Computed values

HgK2Cs2Sb2 (space group R-3m, rhombohedral)
functional: DFT-r2SCAN
calculated Eg (direct): 1.189 eV

WSb2 (space group Pnnm, orthorhombic)
functional: PET-OMAD-S (machine-learned potential)
E_f: 0.34 eV/atom

BiScPb2O6 (space group R-3, rhombohedral), +1.5% [0001] uniaxial strain
functional: DFT-HSE06
effective mass of electrons: 0.54 m0

rosiaite-type nickel antimonate, at p = 3 GPa
functional: DFT-PBEsol
net magnetic moment μ: 0.22 μB/atom

Be2SbN3 (space group Cmc21, orthorhombic)
functional: PET-OMat-S (machine-learned potential)
frequency of the lowest Γ-point optical mode (negative values denote imaginary frequencies): 147.8 1/cm

MoWRuO8 (space group Cm, monoclinic)
functional: MACE-MPA-0 (machine-learned potential)
atomic volume: 14.0 A^3/atom

Rb2TeO2F4 (space group I4/m, tetragonal)
functional: DFT-PBEsol
remark: doubtful
hole effective mass (harmonic mean over directions): 5.141 m0

Li5HF4 (space group R-3m, rhombohedral), +4.5% biaxial strain parallel to (0001)
functional: DFT-r2SCAN
hole effective mass (harmonic mean over directions): 1.714 m0
elastic strain energy: 14.18 meV atom⁻¹
mean biaxial stress (tension positive): 6.682 GPa